Simulation summary

r2SCAN+rVV10 predicts that Cu$_{2}$Te$_{2}$Se$_{5}$ in C2/m, monoclinic has a 3d-projected electron count per Cu site in the occupied bands of 9.7, an occupied Cu 3d band center relative to the Fermi level of -2.38 eV, a 5s-projected electron count per Te site in the occupied bands of 1.9, an occupied Te 5s band center relative to the Fermi level of -12.46 eV, a 5p-projected electron count per Te site in the occupied bands of 3.4 and a 4p-projected electron count per Se site in the occupied bands of 4.5. DFT-HSE06 predicts that Cs$_{2}$KAlH$_{6}$ in Fm-3m, cubic has a calculated min. direct gap of 4.38 eV and a calculated band gap with SOC of 3.95 eV. DFT-r2SCAN predicts that HfTiMnIr in F-43m, cubic has a formation energy per atom of -0.61 eV per atom. DFT-r2SCAN gives Mg$_{2}$Rh$_{6}$C in Fm-3m, cubic a 4d-projected local density of states at the Fermi level per eV per rhodium atom of 0.71 and a 2p-projected local density of states at the Fermi level per eV per carbon atom of 0.27.